1. Ge$_2$TeSe in R$\bar{3}$m, rhombohedral: r2SCAN+rVV10 D$_{calc}$ 6.08 g/cm3, decomposition energy (negative if stable) 74 meV/atom, cohesion energy 3.41 eV atom⁻¹
2. rhombohedral Sb$_2$Se$_3$ in R$\bar{3}$m, rhombohedral: r2SCAN+rVV10 D$_{calc}$ 5.87 g/cm3, cohesion energy 3.01 eV atom⁻¹; vs observed: Sb2Se3 (Pnma): cohesive energy = 2.82 eV per atom (heats of formation); Sb2Se3 (orthorhombic, Pnma): density = 5.81 g/cm³
3. ZrZnGa$_2$ in P4/mmm, tetragonal: r²SCAN D$_{calc}$ 7.44 g/cm3, decomposition energy (negative if stable) -12 meV/atom, cohesion energy 3.74 eV atom⁻¹, electronic density of states at the Fermi level N(E$_F$) 0.22 per eV per atom
4. Ca$_4$Bi$_2$O in I4/mmm, tetragonal: r2SCAN+rVV10 D$_{calc}$ 5.40 g/cm3, decomposition energy (negative if stable) -65 meV/atom, cohesion energy 4.16 eV atom⁻¹
5. Ni$_3$Rh$_4$ in I4/mmm, tetragonal: r²SCAN D$_{calc}$ 11.03 g/cm3, decomposition energy (negative if stable) 50 meV/atom, cohesion energy 5.05 eV atom⁻¹, electronic density of states at the Fermi level N(E$_F$) 1.22 per eV per atom
6. PbSe$_3$ in P2$_1$/m, monoclinic: r2SCAN+rVV10 D$_{calc}$ 6.25 g/cm3, decomposition energy (negative if stable) 93 meV/atom, cohesion energy 3.04 eV atom⁻¹
7. AlB2-type MnB2 in P6/mmm: r²SCAN D$_{calc}$ 5.38 g/cm3, decomposition energy (negative if stable) 3 meV/atom, cohesion energy 5.54 eV atom⁻¹, electronic density of states at the Fermi level N(E$_F$) 0.08 per eV per atom; vs observed: density = 5.3 g/cm³
8. quadruple perovskite NaMn$_7$O$_{12}$ in Im$\bar{3}$, cubic: r²SCAN D$_{calc}$ 5.13 g/cm3, decomposition energy (negative if stable) 8 meV/atom, cohesion energy 4.96 eV atom⁻¹, electronic density of states at the Fermi level N(E$_F$) 0.20 per eV per atom
9. ZrMoO$_5$ in C2/c, monoclinic: r²SCAN D$_{calc}$ 3.84 g/cm3, decomposition energy (negative if stable) 88 meV/atom, cohesion energy 6.33 eV atom⁻¹
10. Mg3SiO4F2 in Pnma: r²SCAN D$_{calc}$ 3.21 g/cm3, decomposition energy (negative if stable) -5 meV/atom, cohesion energy 5.61 eV atom⁻¹; vs observed: density = 3.186 g/cm³ (norbergite, X-ray)
11. Pd$_5$Se$_4$ in P2$_1$/c, monoclinic: r²SCAN D$_{calc}$ 8.32 g/cm3, decomposition energy (negative if stable) 31 meV/atom, cohesion energy 3.73 eV atom⁻¹, electronic density of states at the Fermi level N(E$_F$) 0.39 per eV per atom
12. Sr$_2$FeN$_2$ in C2/m, monoclinic: r²SCAN D$_{calc}$ 4.70 g/cm3, decomposition energy (negative if stable) 14 meV/atom, cohesion energy 4.30 eV atom⁻¹
13. Li2InAlS4 in I-4: r²SCAN D$_{calc}$ 2.77 g/cm3, decomposition energy (negative if stable) 1 meV/atom, cohesion energy 3.92 eV atom⁻¹
14. Ta$_2$BC in Cmcm, orthorhombic: r²SCAN D$_{calc}$ 14.11 g/cm3, decomposition energy (negative if stable) 46 meV/atom, cohesion energy 8.17 eV atom⁻¹, electronic density of states at the Fermi level N(E$_F$) 0.32 per eV per atom
15. CaRh$_5$As$_3$ in Cmcm, orthorhombic: r²SCAN D$_{calc}$ 8.42 g/cm3, decomposition energy (negative if stable) 130 meV/atom, cohesion energy 4.83 eV atom⁻¹, electronic density of states at the Fermi level N(E$_F$) 0.42 per eV per atom
16. Sr2IrO5 in Pna21: r2SCAN+rVV10 D$_{calc}$ 6.93 g/cm3, decomposition energy (negative if stable) -1 meV/atom, cohesion energy 5.34 eV atom⁻¹